First-principles data

DFT-PBEsol gives Ti3Co3SiGe2 in P-6 a V/N of 13.0 Å³/atom.
DFT (LDA) gives HfSi2N4 in Pm (remark: doubtful: it includes the strain energy of another functional's geometry) a formation energy from the elements of -1.33 eV atom⁻¹.
DFT-PBE gives Al12SbP3As8 in Cm (remark: doubtful) an effective mass of electrons of 0.33 mₑ.
DFT-PBEsol gives the (100) face of FeB-type titanium monosilicide in Pnma (slab thickness = 9.8 Å) (remark: doubtful: it includes the strain energy of another functional's geometry) a surface energy σ of 2.55 J/m².
DFT-PBEsol predicts that MoSi2-type Ti2Pd in I4/mmm has a lattice parameter a of 3.088 Å, a length of lattice vector c of 9.789 Å, a ρ of 7.194 g cm⁻³, a ⟨d_NN⟩ of 2.711 Å and a shortest interatomic contact of 2.711 Å. As measured, it has a = 3.095 Å (MoSi2 type).
Stillinger-Weber (force field) gives Cd2Zn3S3Se2 in R3m a bulk modulus B of 69 GPa.
DFT-PBEsol predicts that InNbSi2 in R3m has a D(E) averaged from about 0.2 eV below to about 0.2 eV above E_F of 0.436 states/eV per atom and an average Fermi velocity of 4.571 10⁵ m/s.
PET-OMAD-S (machine-learned potential) gives the (110) surface of PtIn2 in Fm-3m (6.8 Å film) a surface energy σ of 0.95 J/m².
DFT-PBE predicts that the (101) face of Ca3Cu2O4Cl2 in I4/mmm (slab thickness = 7.6 Å) has a D(E) averaged from about 0.2 eV below to about 0.2 eV above E_F of 0.423 states/eV per atom.
HSE06@PBE gives a two-dimensional (2D) nanosheet of BiSb3Se2Te4 in Pm (1 monolayer) an electron affinity χ of 4.08 eV.
DFT-PBE predicts that Rb3Bi in P63/mmc has a lattice parameter a of 6.537 Å and a length of lattice vector c of 11.59 Å. Experiment gives Rb3Bi (P63/mmc) a = 6.42, c = 11.46 Å (Na3As type, phase stable below 503 K).
MACE-MPA-0 (machine-learned potential) predicts that CdHgTe2 in P3m1 has a V/N of 36.9 Å³/atom.
DFT-PBE gives D03 Cu3Al a V/N of 12.6 Å³/atom.
DFT-PBEsol predicts that the (010) face of Fe3Co in Immm (slab thickness = 4.0 Å) has a ⟨d_NN⟩ of 2.358 Å, a film thickness t from the outermost nuclear positions of 2.053 Å and a shortest interatomic contact of 2.325 Å.
AM05 predicts that the (010) face of Li2PdO2 in Immm (slab thickness = 3.8 Å) has an electron affinity χ of 2.66 eV.
WC gives Ge5Si in Imm2 (with -0.75% equibiaxial strain applied parallel to (001)) a calculated max. energy gap near E_F of 0.294 eV and a calculated highest occupied to lowest unoccupied eigenvalue gap of 0.294 eV.
DFT-PBEsol gives a neutral lithium monovacancy in LiAg3 in P63/mmc (24-atom simulation cell, +3% equibiaxial strain parallel to (0001)) (remark: doubtful) a D(E) averaged from about 0.4 eV below to about 0.4 eV above E_F of 0.272 states/eV per atom.
DFT-PBE gives Al6Ga2P7Sb in Cm a ρ of 3.036 g cm⁻³, a ⟨d_NN⟩ of 2.398 Å, a lattice parameter a of 26.84 Å, a lattice parameter b of 3.947 Å, a length of lattice vector c of 6.831 Å and a conventional unit-cell parameter β of 104.7 deg.
PBEsol+U gives the (100) face of FeSbAs in Pmn21 (slab thickness = 4.6 Å) (remark: doubtful) a work function Φ of 4.69 eV.
PBE+D4 gives the (111) surface of L12 AuAg3 in Pm-3m (9.6 Å film) a work function Φ of 4.63 eV.
DFT-r2SCAN gives Mg substituting for In (site 3 of 3) in In3Ga2AlSb6 in P3m1 (1 in 9) a lattice parameter a of 4.474 Å, a length of lattice vector c of 22.13 Å, an average bond length at the dopant site (4 nearest neighbors) of 2.756 Å and a lattice volume change on a per-atom basis of -0.635 %.
DFT-PBEsol predicts that SiGe3O8 in P1 (remark: doubtful) has a ⟨d_NN⟩ of 1.696 Å and an average distance from Ge to its 4 nearest neighbors of 1.749 Å.
DFT-PBE gives InGaN2 in C2/m a ρ of 7.762 g cm⁻³, a ⟨d_NN⟩ of 2.207 Å and an average distance from Ga to its 6 nearest neighbors of 2.179 Å.
DFT-PBE gives 3C-silicon carbide a highest zone-center phonon frequency of the computed cell of 804.9 1/cm.